formula, space group, case, functional, work function Φ [eV]
Ru2Y(0001) slab, "P63/mmc, no. 194", -, r2SCAN+rVV10, 2.75
B19 PtMo(100) slab, -, -, r²SCAN, 5.10
Hf2AuAl3, R-3m, (11-23) surface, r²SCAN, 4.17
Sc5Ge2(11-3) slab, "C2/c, no. 15", -, r2SCAN+rVV10, 3.55
BaPb3-type Al3Y(0001) slab, -, -, GGA-PBEsol, 4.04
Ti2MnFe3, P63/mmc, (21-30) surface, r²SCAN, 3.84
In4Pd2Sc(113) slab, "P4/mmm, no. 123", -, r²SCAN, 4.11
ScNi2Ge, P63/mmc, "(10-12) surface, no spin", r²SCAN, 3.88
Ru2W(114) slab, "I41/amd, no. 141", -, r²SCAN, 4.76
RuNi2La4(001) slab, "I-42d, no. 122", without spin polarization, r2SCAN+rVV10, 2.56
La4Ge7, C2221, (011) surface, r²SCAN, 3.36
Al4CoMg(101) slab, "Pmma, no. 51", without spin polarization, r²SCAN, 4.02
ReNb(111) slab, "Cmmm, no. 65", -, GGA-PBEsol, 4.60
GaY3O(001) slab, "Cmcm, no. 63", -, r²SCAN, 2.65
GaAg(100) slab, "Pnma, no. 62", -, RPBE, 4.04
Ag2KTe2(100) slab, "P21/m, no. 11", -, r2SCAN+rVV10, 4.56
Zr6CN2(110) slab, "P42/mnm, no. 136", -, r²SCAN, 3.32
tetragonal Nb5Ge3(310) slab, -, -, r2SCAN+rVV10, 4.11
W5N6(11-24) slab, "P63/mcm, no. 193", -, r²SCAN, 4.25
Pt3Sc4Li(314) slab, "I4/mmm, no. 139", -, r²SCAN, 3.30
Pd4B, C2/c, (24-1) surface, r²SCAN, 4.96
Fe4Tc(010) slab, "Fmmm, no. 69", -, r²SCAN, 4.72
Ho5AsS4(103) slab, "Immm, no. 71", -, r²SCAN, 2.58
ZrTi2Sn, Cmcm, (001) surface, r²SCAN, 4.07